| formula | case | theory | remark | result |
|---|---|---|---|---|
| gaseous ZnCl2(PMe3) | name: dichloro(trimethylphosphine)zinc | binary-encounter-Bethe (BEB) theory on G0W0 levels//ωB97X-D3(BJ) | not checked against measurements | electron-impact ionization rate coefficient (Maxwellian electrons, kT = 2 eV) 5.5e-16 m³/s; electron-impact ionization rate coefficient (Maxwellian electrons, kT = 3 eV) 4.6e-15 m³/s; electron-impact ionization rate coefficient (Maxwellian electrons, kT = 5 eV) 3e-14 m³/s; electron-impact ionization rate coefficient (Maxwellian electrons, kT = 10 eV) 1.6e-13 m³/s |
| gaseous Ga(NMe3) | name: (trimethylamine)gallium | binary-encounter-Bethe (BEB) theory on G0W0 levels//ωB97X-D3(BJ) | not checked against measurements | electron-impact ionization rate coefficient (Maxwellian electrons, kT = 2 eV) 4.3e-15 m³/s; electron-impact ionization rate coefficient (Maxwellian electrons, kT = 3 eV) 1.4e-14 m³/s; electron-impact ionization rate coefficient (Maxwellian electrons, kT = 5 eV) 4.5e-14 m³/s; electron-impact ionization rate coefficient (Maxwellian electrons, kT = 10 eV) 1.5e-13 m³/s |
| gaseous Ru(CO)3(OH2) | name: aquatricarbonylruthenium | binary-encounter-Bethe (BEB) theory on G0W0 levels//ωB97X-D3(BJ) | not checked against measurements | electron-impact ionization rate coefficient (Maxwellian electrons, kT = 2 eV) 1.1e-15 m³/s; electron-impact ionization rate coefficient (Maxwellian electrons, kT = 3 eV) 6.1e-15 m³/s; electron-impact ionization rate coefficient (Maxwellian electrons, kT = 5 eV) 3e-14 m³/s; electron-impact ionization rate coefficient (Maxwellian electrons, kT = 10 eV) 1.3e-13 m³/s |
| gaseous Ga(OH) | name: hydroxogallium | binary-encounter-Bethe (BEB) theory on G0W0 levels//ωB97X-D3(BJ) | not checked against measurements | electron-impact ionization rate coefficient (Maxwellian electrons, kT = 2 eV) 2e-16 m³/s; electron-impact ionization rate coefficient (Maxwellian electrons, kT = 3 eV) 1.4e-15 m³/s; electron-impact ionization rate coefficient (Maxwellian electrons, kT = 5 eV) 8.4e-15 m³/s; electron-impact ionization rate coefficient (Maxwellian electrons, kT = 10 eV) 3.9e-14 m³/s |
| gaseous PMe2(OtBu) | name: (tert-butoxy)dimethylphosphine | binary-encounter-Bethe (BEB) theory on G0W0 levels//ωB97X-D3(BJ) | not checked against measurements | electron-impact ionization rate coefficient (Maxwellian electrons, kT = 2 eV) 6.2e-16 m³/s; electron-impact ionization rate coefficient (Maxwellian electrons, kT = 3 eV) 4.8e-15 m³/s; electron-impact ionization rate coefficient (Maxwellian electrons, kT = 5 eV) 3.1e-14 m³/s; electron-impact ionization rate coefficient (Maxwellian electrons, kT = 10 eV) 1.6e-13 m³/s |
| gaseous MnO(OH)2 | name: dihydroxooxomanganese | binary-encounter-Bethe (BEB) theory on Hartree-Fock orbitals with an ωB97M-V threshold | not checked against measurements; its ionization threshold is unsure | electron-impact ionization rate coefficient (Maxwellian electrons, kT = 2 eV) 7.3e-17 m³/s; electron-impact ionization rate coefficient (Maxwellian electrons, kT = 3 eV) 7.7e-16 m³/s; electron-impact ionization rate coefficient (Maxwellian electrons, kT = 5 eV) 6.3e-15 m³/s |
| gaseous Co(vtms)(CO)(NO) | name: carbonyl(nitrosyl)(vinyltrimethylsilane)cobalt | binary-encounter-Bethe (BEB) theory on G0W0 levels//ωB97X-D3(BJ) | not checked against measurements; G0W0's first level is far from the vertical ionization energy; spin-contaminated | electron-impact ionization rate coefficient (Maxwellian electrons, kT = 2 eV) 8.1e-16 m³/s; electron-impact ionization rate coefficient (Maxwellian electrons, kT = 3 eV) 5.8e-15 m³/s; electron-impact ionization rate coefficient (Maxwellian electrons, kT = 5 eV) 3.6e-14 m³/s; electron-impact ionization rate coefficient (Maxwellian electrons, kT = 10 eV) 1.9e-13 m³/s |
| gaseous Sn(tBu)(NMe2)3 | name: (tert-butyl)tris(dimethylamido)tin | binary-encounter-Bethe (BEB) theory on G0W0 levels//ωB97X-D3(BJ) | not checked against measurements | electron-impact ionization rate coefficient (Maxwellian electrons, kT = 2 eV) 1.6e-15 m³/s; electron-impact ionization rate coefficient (Maxwellian electrons, kT = 3 eV) 1.1e-14 m³/s; electron-impact ionization rate coefficient (Maxwellian electrons, kT = 5 eV) 6.2e-14 m³/s; electron-impact ionization rate coefficient (Maxwellian electrons, kT = 10 eV) 3.1e-13 m³/s |
| gaseous ZrCl3(Me-amd) | name: trichloro(N,N'-dimethylacetamidinato)zirconium | binary-encounter-Bethe (BEB) theory on G0W0 levels//ωB97X-D3(BJ) | not checked against measurements | electron-impact ionization rate coefficient (Maxwellian electrons, kT = 2 eV) 6.9e-16 m³/s; electron-impact ionization rate coefficient (Maxwellian electrons, kT = 3 eV) 6e-15 m³/s; electron-impact ionization rate coefficient (Maxwellian electrons, kT = 5 eV) 4e-14 m³/s; electron-impact ionization rate coefficient (Maxwellian electrons, kT = 10 eV) 2.1e-13 m³/s |
| gaseous SiMe(CF3) | name: methyl(trifluoromethyl)silicon | binary-encounter-Bethe (BEB) theory on G0W0 levels//ωB97X-D3(BJ) | not checked against measurements | electron-impact ionization rate coefficient (Maxwellian electrons, kT = 2 eV) 2.3e-16 m³/s; electron-impact ionization rate coefficient (Maxwellian electrons, kT = 3 eV) 1.8e-15 m³/s; electron-impact ionization rate coefficient (Maxwellian electrons, kT = 5 eV) 1.2e-14 m³/s; electron-impact ionization rate coefficient (Maxwellian electrons, kT = 10 eV) 6.6e-14 m³/s |
| gaseous Fe(CO)4(PMe3) | name: tetracarbonyl(trimethylphosphine)iron | binary-encounter-Bethe (BEB) theory on G0W0 levels//ωB97X-D3(BJ) | not checked against measurements | electron-impact ionization rate coefficient (Maxwellian electrons, kT = 2 eV) 8.8e-16 m³/s; electron-impact ionization rate coefficient (Maxwellian electrons, kT = 3 eV) 5.6e-15 m³/s; electron-impact ionization rate coefficient (Maxwellian electrons, kT = 5 eV) 3.4e-14 m³/s; electron-impact ionization rate coefficient (Maxwellian electrons, kT = 10 eV) 1.8e-13 m³/s |
| gaseous SiCl3I | name: trichloroiodosilane | binary-encounter-Bethe (BEB) theory on G0W0 levels//ωB97X-D3(BJ) | not checked against measurements | electron-impact ionization rate coefficient (Maxwellian electrons, kT = 2 eV) 4.2e-16 m³/s; electron-impact ionization rate coefficient (Maxwellian electrons, kT = 3 eV) 3.8e-15 m³/s; electron-impact ionization rate coefficient (Maxwellian electrons, kT = 5 eV) 2.6e-14 m³/s; electron-impact ionization rate coefficient (Maxwellian electrons, kT = 10 eV) 1.3e-13 m³/s |
| gaseous CoH(CO)4 | name: tetracarbonylhydridocobalt | binary-encounter-Bethe (BEB) theory on G0W0 levels//ωB97X-D3(BJ) | not checked against measurements | electron-impact ionization rate coefficient (Maxwellian electrons, kT = 2 eV) 3e-16 m³/s; electron-impact ionization rate coefficient (Maxwellian electrons, kT = 3 eV) 2.2e-15 m³/s; electron-impact ionization rate coefficient (Maxwellian electrons, kT = 5 eV) 1.5e-14 m³/s; electron-impact ionization rate coefficient (Maxwellian electrons, kT = 10 eV) 8.5e-14 m³/s |
| gaseous W(CO)4(NMe3) | name: tetracarbonyl(trimethylamine)tungsten | binary-encounter-Bethe (BEB) theory on Hartree-Fock orbitals with an ωB97M-V threshold | not checked against measurements | electron-impact ionization rate coefficient (Maxwellian electrons, kT = 2 eV) 1.6e-15 m³/s; electron-impact ionization rate coefficient (Maxwellian electrons, kT = 3 eV) 8.1e-15 m³/s; electron-impact ionization rate coefficient (Maxwellian electrons, kT = 5 eV) 3.8e-14 m³/s; electron-impact ionization rate coefficient (Maxwellian electrons, kT = 10 eV) 1.8e-13 m³/s |
| gaseous Cr(CO)5 | name: pentacarbonylchromium | binary-encounter-Bethe (BEB) theory on G0W0 levels//ωB97X-D3(BJ) | not checked against measurements | electron-impact ionization rate coefficient (Maxwellian electrons, kT = 2 eV) 6.3e-16 m³/s; electron-impact ionization rate coefficient (Maxwellian electrons, kT = 3 eV) 3.8e-15 m³/s; electron-impact ionization rate coefficient (Maxwellian electrons, kT = 5 eV) 2.2e-14 m³/s; electron-impact ionization rate coefficient (Maxwellian electrons, kT = 10 eV) 1.1e-13 m³/s |
| gaseous MgF(NH2) | name: amidofluoromagnesium | binary-encounter-Bethe (BEB) theory on G0W0 levels//ωB97X-D3(BJ) | not checked against measurements | electron-impact ionization rate coefficient (Maxwellian electrons, kT = 2 eV) 2e-16 m³/s; electron-impact ionization rate coefficient (Maxwellian electrons, kT = 3 eV) 1.5e-15 m³/s; electron-impact ionization rate coefficient (Maxwellian electrons, kT = 5 eV) 9.2e-15 m³/s; electron-impact ionization rate coefficient (Maxwellian electrons, kT = 10 eV) 4.6e-14 m³/s |